HSE06@PBE predicts that AlBN2 (R3m) has a theoretical bandgap of 4.5 eV. HSE06+D3(BJ)-ATM predicts that Mg4As2Te (P-6m2) has a theoretical bandgap of 1.5 eV. PBE0@PBE gives Al2GaP2As (P3m1) (+1.5% biaxial strain in the (10-10) plane) a theoretical bandgap of 2.4 eV. HSE06@PBE predicts that coesite (SiO2) (biaxially strained by +0.75% in the (001) plane) has a theoretical bandgap of 7.6 eV. In the lab, unstrained SiO2 (phase not stated) shows a band gap of 8.8 eV. DFT (PBEsol) gives TiTaWN3 (Pm) (external pressure of 3 GPa) a theoretical bandgap of 0.0 eV. DFT (PBEsol) gives NaLaTi2O6 (P4/mmm) (external pressure of 12 GPa) a theoretical bandgap of 2.0 eV. AM05 predicts that LaYIn2O6 (P3m1) has a theoretical bandgap of 1.5 eV. HSE06 hybrid DFT predicts that CrMoCN (P3m1) (biaxially strained by -1% in the (0001) plane) has a theoretical bandgap of 0.0 eV. DFT (PBEsol) predicts that KBiHf2O6 (P4/mmm) has a theoretical bandgap of 2.2 eV. DFT (PBEsol) gives Pb2HfSnO6 (Pmm2) a theoretical bandgap of 2.4 eV. DFT (PBE) gives Zn2Al2O5 (P63/mmc) (at 4 GPa) a theoretical bandgap of 2.3 eV. PBE+D3(BJ) gives Al2Se3 (P-3m1) (+2.4% uniaxial deformation along [1-100]) a theoretical bandgap of 0.2 eV. As measured, unstrained Al2Se3 (defect wurtzite, P63mc) has a band gap of 3.1 eV (300 K).